According to HISS, Sc substituting for Ca in Ca2Zn7Al in P-4m2 (1 in 8) has a density of states within about 0.4 eV of the Fermi energy of 0.351 states/eV per atom. At the OFR2 level, La$_4$RuGa$_2$ in P1 shows a density of states within about 0.4 eV of the Fermi energy of 0.854 states/eV per atom. According to DFT (r2SCAN), a neutral phosphorus vacancy (VP) (5-fold site) in YCu$_3$P$_2$ in P-1 (24-atom cell) (remark: doubtful: this method may have relaxed the cell to another structure than the given one) has a density of states within about 0.4 eV of the Fermi energy of 0.200 states/eV per atom. According to hybrid DFT (HSE06), a neutral titanium vacancy (VTi) (site 2 of 3) in Ti$_4$Mo$_3$Al$_9$ in P4/mmm (32-atom cell) has a density of states within about 0.4 eV of the Fermi energy of 0.406 states/eV per atom. According to DFT (r2SCAN), the neutral gallium self-interstitial (Ga$_{i}$) in Sc$_5$Ga$_2$Si in Fmmm (32-atom cell) has a density of states within about 0.4 eV of the Fermi energy of 0.844 states/eV per atom. At the GAM level, In$_3$S$_4$ in P-1 shows a density of states within about 0.4 eV of the Fermi energy of 0.246 states/eV per atom. At the hybrid DFT (HSE06) level, a neutral Cu vacancy (next to 5 Cu, 4 Ga and 2 Sc) in Sc3Cu6Ga5 in C2/m (28-atom cell) shows a density of states within about 0.4 eV of the Fermi energy of 0.389 states/eV per atom. At the hybrid DFT (HSE06) level, an antimony substitutional on germanium (SbGe) in GaGe$_2$Bi in I-42d (1 in 16) shows a density of states within about 0.4 eV of the Fermi energy of 0.165 states/eV per atom. According to hybrid DFT (HSE06), an aluminum substitutional on iron (AlFe) (next to 8 Fe) in Fe$_6$Co$_2$PtNi in P4mm (16.7% Al) has a density of states within about 0.4 eV of the Fermi energy of 0.310 states/eV per atom, a spin polarization near E$_F$ of -34.82 %, a total spin magnetic moment of the cell of 21.07 Bohr magnetons and a maximum spin magnetic moment on a single atom of 3.561 Bohr magnetons. At the DFT (r2SCAN) level, YFe2Ge2 in I4/mmm shows a density of states within about 0.4 eV of the Fermi energy of 0.649 states/eV per atom, a spin polarization near E$_F$ of -33.98 % and a maximum spin magnetic moment on a single atom of 2.399 Bohr magnetons. According to vdW-DF2, the neutral oxygen interstitial (O$_{i}$) in Pd$_6$Cu$_2$Ge in P-62m (27-atom cell) has a density of states within about 0.4 eV of the Fermi energy of 0.590 states/eV per atom. At the OFR2 level, a platinum substitutional on tantalum (PtTa) in A15 Ta$_3$Au in Pm-3n (1 in 24) shows a density of states within about 0.4 eV of the Fermi energy of 0.974 states/eV per atom. According to DFT (r2SCAN), a vanadium substitutional on indium in B2 PdIn (1 in 16) has a density of states within about 0.4 eV of the Fermi energy of 0.400 states/eV per atom, a spin polarization near E$_F$ of 13.79 % and a maximum spin magnetic moment on a single atom of 2.664 Bohr magnetons. According to hybrid DFT (HSE06), a tin substitutional on indium (SnIn) in Ni$_3$In in P6$_3$/mmc (1 in 6) has a density of states within about 0.4 eV of the Fermi energy of 0.323 states/eV per atom, a spin polarization near E$_F$ of -25.41 %, a total spin magnetic moment of the cell of 11.35 Bohr magnetons and a maximum spin magnetic moment on a single atom of 0.728 Bohr magnetons. At the DFT (r2SCAN) level, a neutral antimony vacancy (VSb) in BaPd$_2$SnSb in P4/nmm (30-atom cell) shows a density of states within about 0.4 eV of the Fermi energy of 0.457 states/eV per atom. At the DFT-PBEsol level, a bromine substitutional on selenium (BrSe) in Hf$_5$Se$_4$ in I4/m (1 in 12) shows a density of states within about 0.4 eV of the Fermi energy of 0.459 states/eV per atom. At the DFT (r2SCAN) level, a zirconium substitutional on scandium (ZrSc) (site 2 of 2) in LaYSc$_6$ in P-6m2 (8.33% Zr) shows a density of states within about 0.4 eV of the Fermi energy of 1.563 states/eV per atom. At the hybrid DFT (HSE06) level, a palladium substitutional on platinum (PdPt) in Y$_2$Pt in Pnma (1 in 8) shows a density of states within about 0.4 eV of the Fermi energy of 0.765 states/eV per atom. According to DFT (LDA), IrRh$_2$NiAl$_4$ in R-3m has a density of states within about 0.4 eV of the Fermi energy of 0.480 states/eV per atom. According to mBEEF, Ta3Nb2Au in P4/mmm has a density of states within about 0.4 eV of the Fermi energy of 0.945 states/eV per atom. At the BEEF-vdW level, Cd substituting for Ga in ZrNbGa in I4/mmm (1 in 10) shows a density of states within about 0.4 eV of the Fermi energy of 0.819 states/eV per atom. According to hybrid DFT (HSE06), a neutral silicon vacancy (VSi) in YAuSi in P-6m2 (36-atom cell) has a density of states within about 0.4 eV of the Fermi energy of 0.419 states/eV per atom. According to hybrid DFT (HSE06), an indium substitutional on platinum (InPt) in MoPt2-type WPt$_2$ (10% In) has a density of states within about 0.4 eV of the Fermi energy of 0.399 states/eV per atom. At the r²SCAN+SOC level, Y4SnN2S in P-6m2 shows a density of states within about 0.4 eV of the Fermi energy of 0.319 states/eV per atom.